We ran MS1 on MgZr3 (space group No. 25) and found that its mean Fermi velocity is 1.990 10⁵ m/s.

We ran DFT (PBEsol) on BaLa2Ru (space group R3m) (remark: doubtful) and found that its mean Fermi velocity is 2.538 10⁵ m/s.

When ZrAuLi (space group No. 107) (with the lattice vectors of ZrAuCu) is calculated with MS-B86bl, the mean Fermi velocity is 2.005 10⁵ m/s.

We ran hybrid DFT (HSE06) on Ti2MoNi (space group P4/mmm) (remark: doubtful) and found that its mean Fermi velocity is 5.051 10⁵ m/s.

When RuPb (space group No. 221) is calculated with DFT (PBEsol), the mean Fermi velocity is 5.014 10⁵ m/s.

We ran HSEsol on Ta2MoZn (space group P4/mmm) (remark: doubtful) and found that its mean Fermi velocity is 4.953 10⁵ m/s.

When RuIrGa2 (space group No. 225) is calculated with TM (remark: doubtful), the mean Fermi velocity is 7.678 10⁵ m/s.

We ran DFT (PBEsol) on AgIn2Sn (space group No. 99) (remark: doubtful) and found that its mean Fermi velocity is 8.666 10⁵ m/s.